Simulation summary

compound, system, method, remark, result
HCO on F-precovered Ir(111) (11.6 F/nm²), 1.03 nm² cell, r²SCAN+rVV10//rev-vdW-DF2, the same calculation in rev-vdW-DF2 missed its lab check on clean surfaces, "energy of formation from CH4(g), H2O(g) and H2(g) 0.84 eV; adsorption energy difference from the bare surface (positive if weaker) -0.35 eV"
monoclinic HfO2 (-111) surface after fluorination (18.3 × 10¹⁴ F atoms/cm²), "Cl atom (bonded to Hf; one of 3 alike) of intact adsorbed HfCl4, coverage 0.76 per nm²", HSE06 ΔSCF on r²SCAN+rVV10 geometries, "not checked against measurements; the surface is metastable, as it has a lower form; partly dissociated, with a bond stretched by over 18%; a bond of the surface opens", Cl 2p3/2 binding energy shift relative to Cl bonded to Hf in gas-phase HfCl4 -1.29 eV
amorphous In-Ga-Zn oxide (In:Ga:Zn = 4:1:1), "In atom (neighbours O at 2.11, 2.13, 2.15, 2.18 and 2.19 Å; nearest metal In at 3.01 Å; 2.7 Å from the defect) at an O vacancy (charge +1; the missing O was bonded to 3 In; nearest metals In at 1.8 Å, In at 2.3 Å, In at 2.7 Å, In at 3.8 Å and In at 3.9 Å)", HSE06 on r²SCAN geometries, not checked against measurements; a learned potential made the glass; it may ionize in a larger cell; this method's Ga and In couplings were 30 to 70% too small in two measured radicals; the isotropic part lacks core polarization; this form is never the stable one in HSE06, A_iso(¹¹⁵In) 190 MHz; ¹¹⁵In HFCC (smallest-magnitude principal component) 183 MHz; ¹¹⁵In hyperfine coupling tensor principal component (intermediate in magnitude) 183 MHz; largest-magnitude principal value of the ¹¹⁵In hyperfine tensor 205 MHz
bare W(110), "reaction MoF6 → MoF6* (between the inhibitors) at a full inhibitor layer of acetylacetone (enol) (bound by Hacac → C5H7O2* + ½ H2; 2.7 per nm²), 1.48 nm² cell", rev-vdW-DF2//r²SCAN+rVV10, "not checked against measurements; the inhibitors move aside, over an unknown barrier", ΔEr for forming the adsorbed products from the non-interacting reactants -1.12 eV
"fluorinated α-Al2O3(0001), θ(F) = 15.3 nm⁻²", "reaction Al* + 3 F* + 2 SiH4(g) → Al vacancy + AlH2F(g) + 2 SiH3F(g) at a top Al atom (originally bonded to 3 O and 3 F), 1.37 nm² cell", r²SCAN+rVV10, this method missed its lab check on which materials etch, overall energy of reaction per atom etched 6.01 eV
an isolated pair of neutral Be and Ga atoms, "lowest electronic state found, spin-unrestricted", scalar-relativistic r²SCAN, -, difference between the numbers of majority- and minority-spin electrons at 0.8 Å 3; difference between the numbers of majority- and minority-spin electrons at 0.9 Å 3; difference between the numbers of majority- and minority-spin electrons at 1 Å 3; difference between the numbers of majority- and minority-spin electrons at 1.1 Å 3; difference between the numbers of majority- and minority-spin electrons at 1.2 Å 3; difference between the numbers of majority- and minority-spin electrons at 1.3 Å 3
"WOF4/α-cristobalite SiO2(101), single-silanol density 4.9 nm⁻²", "coverage 0.61 per nm², intact", HSE06-D3//r²SCAN+rVV10, the same calculation in r2SCAN+rVV10 missed its lab check, adsorption energy E_ads (negative = exothermic) -1.09 eV
dissociation of IrH(PF3)3⁻ into Ir(PF3)3⁻ and H in the gas phase, -, ωB97M-V//ωB97X-D3(BJ), not checked against measurements, dissociation energy at 0 K 2.43 eV
amorphous In-Zn oxide (In:Zn = 2:1), "In atom (neighbours O at 2.17, 2.17, 2.21, 2.21, 2.32 and 2.33 Å; H at 2.30 Å; nearest metal Zn at 3.21 Å; 2.3 Å from the defect) at interstitial H (charge 0; as H on metal; nearest metals Zn at 1.7 Å, In at 2.3 Å, Zn at 2.4 Å, Zn at 2.6 Å and In at 3.2 Å)", LAK on r²SCAN geometries, a learned potential made the glass; the structure isn't a minimum in HSE06; the isotropic part lacks core polarization; this form is never the stable one in HSE06, A_iso(¹¹⁵In) -96.0 MHz; ¹¹⁵In HFCC (smallest-magnitude principal component) -87.0 MHz; ¹¹⁵In hyperfine coupling tensor principal component (intermediate in magnitude) -100 MHz; largest-magnitude principal value of the ¹¹⁵In hyperfine tensor -102 MHz
amorphous Si3N4 with surface densities of 4.3 NH2 and 4.3 NH per nm², "B2H6 adsorbed, 1.16 nm² cell, gas at 10 Pa", transition-state theory on rev-vdW-DF2//r²SCAN+rVV10, not checked against measurements; one patch of a glass that a learned potential made; the slab has a lower form, "log₁₀ of the equilibrium fractional surface coverage of the undissociated molecule at 250 °C, reactions excluded -7.6"
"La,Ta-codoped polar orthorhombic Hf0.5Zr0.5O2 (Pca2₁) with 6.25% La and 6.25% Ta on the cation sites", "stress-free, one quasi-random Hf14Zr14La2Ta2O64 cell, single domain, axis 1 the long one and 3 along the polarization as counted from fluorite", r2SCAN meta-GGA, not checked against measurements, elastic stiffness coefficient c44 (Voigt notation) 85 GPa; elastic stiffness coefficient c55 (Voigt notation) 78 GPa; elastic stiffness coefficient c66 (Voigt notation) 116 GPa
SiCl3OC(CH3)(CHC(CH3)(O))* → SiCl2OC(CH3)(CHC(CH3)(O))* + Cl* on Si-terminated CoSi2(111), -, RPBE//rev-vdW-DF2, "a lower, chelated state may have been missed; the reactant is unbound in this method, so this means little", forward activation barrier from the adsorbed reactant 1.34 eV
the gas-phase reaction CH3NCHC(CH2)OH → CH2C(OH)CHN + CH3, -, rev-vdW-DF2//PBE0-D3(BJ), -, reaction enthalpy ΔrH at T = 298 K 339.1 kJ mol⁻¹
gaseous Ge(OEt), name: ethoxogermanium, PBE0-D3(BJ)//ωB97X-D3(BJ), not checked against measurements, ionization energy without geometry relaxation 6.85 eV; AIE 6.42 eV; E(neutral) − E(anion) with both at the neutral equilibrium geometry 0.58 eV; adiabatic electron affinity EA_ad 0.75 eV; anion VDE 0.86 eV
Y-doped tetragonal (P42/nmc) HfO2 with Y on 12.5% of cation sites and compensating vacancies on 3.12% of O sites, "clamped to the polar phase's (001) plane at 0% biaxial strain, in its own lowest orientation, one quasi-random Hf28Y4O62 cell", r2SCAN meta-GGA, "not checked against measurements; the tetragonal cell is distorted, and is tetragonal only on average", calculated Eg (counting any defect levels) 4.80 eV
amorphous In-Ga-Zn oxide (In:Ga:Zn = 10:1:1), "O atom (bonded to 3 In; 3.08 Å from the defect) at an O vacancy (charge 0; the missing O was bonded to 3 In; nearest metals In at 1.8 Å, In at 1.8 Å, In at 3.0 Å, In at 3.2 Å and In at 3.5 Å)", r2SCAN meta-GGA, not checked against measurements; a learned potential made the glass; with the core hole its sign may differ, initial-state oxygen 1s core-electron binding energy minus its mean value in the film without defects -0.21 eV; defect-induced initial-state shift in the O 1s binding energy of the same atom -0.19 eV
gas-phase dissociation SnMe3(CF3) → SnMe3 + CF3, -, B2GP-PLYP-D3(BJ)//ωB97X-D3(BJ), not checked against measurements, BDE(0 K) 3.01 eV
H⁺ dissociation from aqueous [Ta(O2)(OH)4(H2O)]⁻ to form [Ta(O2)(OH)5]²⁻, "ligand, in any protonation state: peroxide", r²SCAN-D4/SMD//B3LYP-D4 with 12 explicit outer waters, the same calculation in ωB97M-V/SMD missed its lab check; the method's mean absolute error on like measurements is 2.6 log units, acid dissociation constant (pKa) at 25 °C 4.1
Mo((CH3)3CN)(N(CH3)2) adsorbed on Si-terminated hexagonal MoSi2(10-11), -, rev-vdW-DF2, -, longest Mo-N bond length in the adsorbate 2.24 Å; longest C-N bond length in the adsorbate 1.52 Å
HBr on hydroxylated wurtzite ZnO(0001) (5.6 bridging OH/nm²), "coverage 0.92 per nm², intact", rev-vdW-DF2//r²SCAN+rVV10, "not checked against measurements; the slab has an unscreened polarization field; at best metastable, as a reacted form is lower in r2SCAN+rVV10; a bond of the surface opens", adsorption energy E_ads (negative = exothermic) -0.13 eV
In adatom on freestanding monolayer 1T-SnS2, -, rev-vdW-DF2, "a shallow level, mostly set by the cell's size; depends on the cell's size; such values missed their lab check", "E(0/+) - E_VBM 1.09 eV; E_CBM - E(0/+) 0.40 eV; Fermi-level position of the +1/0 charge-state transition, with the vacuum level as zero -5.86 eV"
Sc impurity at the Σ5 (210)[001] symmetric tilt grain boundary in face-centered cubic Cu, one solute atom per 0.86 nm², DFT (PBEsol), the same calculation in r2SCAN missed its lab check, "solute binding energy at the most stable site relative to a substitutional site in bulk Cu, negative if bound -0.87 eV"
non-crystalline MgSiO3, "reaction Mg-O + HF → Mg-F + H-O of one molecule with one Mg-O bond, mean over 3 typical bonds", PBE0-D3(BJ) on r²SCAN+rVV10 geometries, the same calculation in r2SCAN+rVV10 missed its lab check on reaction energies; a learned potential made the glass; the search is unsure in glasses with a metal; many such bonds gave no path; at some sites the attacked bond doesn't fully break, reaction energy relative to the gas-phase molecule and the pristine glass (negative = exothermic) -0.22 eV
a-TiO2 (4.1 OH/nm²), "butylphosphonic acid adsorbed, 1.46 nm² cell, gas at 10 Pa", transition-state theory on optB88-vdW//r²SCAN+rVV10, not checked against measurements; one patch of a glass that a learned potential made, "log₁₀ of the equilibrium fractional surface coverage of the undissociated molecule at 250 °C, reactions excluded 0.0"